1. monoclinic ZrO2 (P21/c), F on O's site next to a vacancy of O, charge 0, spin 1/2, on the O site with 4 Zr at a mean 2.21 Å and the O site with 3 Zr at a mean 2.09 Å, about C1 symmetry, nucleus: Zr with 7 O at 2.04 to 2.29 Å, 5.81 Å from the atom with the most spin: HSE06 (remark: hardly checked against measurements for such a metal; the orbital term is left out, and may be large; the isotropic part lacks core polarization) anisotropic component (A∥ − A_iso)/2 of the ⁹¹Zr hyperfine tensor 0.46 MHz
2. ordered Hf0.5Zr0.5O2 (Pc, #7), point defect La_Zr, polar orthorhombic phase, Hf and Zr in alternate (001) planes, charge +2, spin 3/2, about C1 symmetry, nucleus: Zr with 7 O at 2.01 to 2.26 Å, 2.2 Å from the atom with the most spin: DD-PBE0 on HSE06 geometries (remark: a lower, rearranged state exists; the ground state is unsure; the defect's images may have set the spin's place; the isotropic part lacks core polarization) anisotropic component (A∥ − A_iso)/2 of the ⁹¹Zr hyperfine tensor 0.25 MHz